| Compound | System | Method | Remark | Thermodynamically stable charge state with E_F at the 4H-SiC valence band maximum [e] | Thermodynamically stable charge state with the Fermi level at the 4H-SiC CBM [e] |
|---|---|---|---|---|---|
| interstitial C near the interface of SiO2 on the polar faces of 4H-SiC (model 3) | 0.6 Å into the amorphous SiO2 from interface 2, the C face, (000-1), of 4H-SiC against SiO2, bonded to 1 C + 1 O at charge +2, bonded to 1 C + 1 H + 2 Si at charge -2 | TASK | one site in one model; shallow levels aren't counted; includes a wider rearrangement of the stack; the defect moves or rebonds away from this site | 2 | -1 |